trigonal SnZrO4 (P-3m1, trigonal) by PBE+D3(BJ) -> average volume per atom 13.9 Å^3/atom
trigonal PtCu4Co3 (P3m1, trigonal) by EAM (force field) -> min. optical phonon freq. at Γ (imag. as negative) 38.08 1/cm
Cu2SbBr (R-3m) by PET-OMat-S (machine-learned potential) -> Voigt–Reuss–Hill shear modulus 18.31 GPa, E_Hill 49.70 GPa, elastic constant C11 85.26 GPa, elastic constant C12 49.90 GPa, elastic constant C13 37.39 GPa, elastic constant C33 101.6 GPa
orthorhombic Ni6CoMn (Pmm2, orthorhombic) by AM05 -> net magnetic moment μ 1.08 μB/atom
orthorhombic HfAl2BaO6 (Imm2, orthorhombic) by GGA-PBEsol -> average volume per atom 10.8 Å^3/atom
monoclinic AlInSe3 (C2/m, monoclinic), +1.5% uniaxial strain parallel to [100] by GGA-PBEsol -> unit-cell edge length a 16.58 Å, lattice constant b 3.912 Å, c 7.614 Å, mass density 5.226 g cm⁻³, mean nearest-neighbor separation 2.550 Å, shortest In–X distance (X in the first shell) 2.549 Å
tetragonal sodium lanthanum titanate (P4/mmm, tetragonal) by PET-OMAD-S+D3(BJ) (machine-learned potential) -> average volume per atom 11.4 Å^3/atom
monoclinic Y2GeSiO7 (C2/m, monoclinic), C2/m-type order, 100% pairs of dissimilar atoms by GGA-PBE -> electron band mass 0.49 m_e
orthorhombic AlGaCo4Gd12 (Immm, orthorhombic) by PBE+U -> average volume per atom 25.6 Å^3/atom
cerussite (lead carbonate) (Pnma, orthorhombic) by GLLB-SC -> electron band mass 0.73 m_e
trigonal Al3Ga2InN6 (P3m1, trigonal), ε = -3% along [0001], all other strain components zero by HSE06@PBE -> computed direct gap Eg,dir 2.582 eV
WZrS2Te2 (P-6m2) by r²SCAN+rVV10 -> average volume per atom 22.6 Å^3/atom